Calculated properties

| compound | system | method | remark | change in atomic-sphere s occupancy Δns (same atom, with the defect minus without) |
|---|---|---|---|---|
| amorphous InGaZnO4 of low density (4.75 g/cm³) | In atom (with a share of the trapped electrons; neighbours O at 2.14, 2.16 and 2.19 Å; nearest metal Zn at 2.57 Å; 2.28 Å from the defect) at an O vacancy (charge 0; the missing O was bonded to 1 In, 1 Ga and 2 Zn; nearest metals Zn at 2.1 Å, Ga at 2.2 Å, In at 2.3 Å, Zn at 2.4 Å and Zn at 3.0 Å) | r²SCAN | a learned potential made the glass | 0.21 |